Computed values

Formula  Space group  Case  Theory  C_Q(⁶⁹Ga) [MHz]  net spin within the atom's Voronoi cell [electrons]
beta-gallium oxide  -  Mo substituting for Ga, charge +1, spin 1, on the Ga site with 6 O at a mean 2.00 Å, about C1 symmetry, nucleus: Ga with 6 O at 1.92 to 2.12 Å, 3.12 Å from the atom with the most spin  r2SCAN on HSE06 geometries  9.61  0.010
wurtzite gallium nitride  P6₃mc, hexagonal  Mn–Zn complex (Mn_Ga–Zn_Ga), charge +1, spin 1, about Cs symmetry, nucleus: Ga with 4 N at 1.93 to 2.02 Å, 3.2 Å from the atom with the most spin, mean of 2 alike  DD-PBE0 on HSE06 geometries  24.0  0.008